With DFT (r2SCAN), we obtain for Na6Te5 (space group Imm2) a formation enthalpy of -0.86 eV atom⁻¹. With DFT (r2SCAN), we obtain for Cu2BeCl4 (space group I-42m) a formation enthalpy of -1.02 eV atom⁻¹.